Crystal	Symmetry	System	Theory	Result
CuAgLa2	P4/mmm	(110) face, 13.1 Å thick film	HSE	electronic density of states near the Fermi level (within about 0.2 eV) 0.813 states/eV per atom
W3Nb4	Cm	(010) face, 4.8 Å thick film	GGA-PBEsol	electronic density of states near the Fermi level (within about 0.2 eV) 1.075 states/eV per atom
Ni6PdFe2	-	(001) surface slab, ~7 Å thick, indexed on the ordered crystal's axes, outermost Ni replaced by Pt	GGA-PBEsol	electronic density of states near the Fermi level (within about 0.2 eV) 1.092 states/eV per atom; spin polarization ratio near the Fermi energy -66.85 %; highest spin moment of any atom 2.959 μB
ZrAuAl2	Cmcm	(010) surface, 15.3 Å film	AM05	electronic density of states near the Fermi level (within about 0.2 eV) 0.643 states/eV per atom
AlCuPtMn	F-43m	(110) face, 6.4 Å thick film	r²SCAN	electronic density of states near the Fermi level (within about 0.2 eV) 0.355 states/eV per atom; spin polarization ratio near the Fermi energy -8.76 %; highest spin moment of any atom 4.277 μB
Al6NiCo	R3m	(11-20) face, 4.1 Å thick film	r²SCAN+rVV10	electronic density of states near the Fermi level (within about 0.2 eV) 0.500 states/eV per atom; spin polarization ratio near the Fermi energy -23.18 %; highest spin moment of any atom 2.058 μB
Pt3Ir	P4/nmm	(100) face, 6.9 Å thick film	GGA-PBEsol	electronic density of states near the Fermi level (within about 0.2 eV) 1.631 states/eV per atom
Zn8Ir	-	(100) surface slab, approx. thickness: 8 Å, orientation: {110} (parent cubic basis)	HISS+SOC	electronic density of states near the Fermi level (within about 0.2 eV) 0.261 states/eV per atom
CoRuMgGe	F-43m	(110) face, 18.8 Å thick film	HSE	electronic density of states near the Fermi level (within about 0.2 eV) 0.342 states/eV per atom
Cu2Y2O5	C2/m	(100) face, 17.2 Å thick film	DFT-LDA	electronic density of states near the Fermi level (within about 0.2 eV) 0.306 states/eV per atom
La4In2O	I4/mmm	(100) surface, 7.3 Å film	HSE03	electronic density of states near the Fermi level (within about 0.2 eV) 1.128 states/eV per atom
ZnCuBa2	Amm2	(110) face, 9.8 Å thick film	HSE12	electronic density of states near the Fermi level (within about 0.2 eV) 0.695 states/eV per atom
Mg4Sn3	Immm	(001) surface, 11.3 Å film	HSE	electronic density of states near the Fermi level (within about 0.2 eV) 0.362 states/eV per atom
Ta2Ni2GeSi	Pmc21	(010) surface, 21.2 Å film	GGA-PBEsol	electronic density of states near the Fermi level (within about 0.2 eV) 0.703 states/eV per atom
PdRuSc2	P4/mmm	(110) face, 6.8 Å thick film	v2-sregTM	electronic density of states near the Fermi level (within about 0.2 eV) 0.725 states/eV per atom
Ta4WC5	-	(100) film, about 14 Å thick ({211} on the underlying cubic axes), with Hf for the outermost Ta	r²SCAN	electronic density of states near the Fermi level (within about 0.2 eV) 0.325 states/eV per atom